{"formula": "F at the (10-11)[1-210] symmetric tilt grain boundary in hcp Ru", "case": "most stable interstitial site, one solute atom per 0.66 nm²", "xc": "r²SCAN", "remark": "this method missed its lab check", "energy of the segregated solute minus that of the solute on a substitutional site in bulk Ru [eV]": -0.04}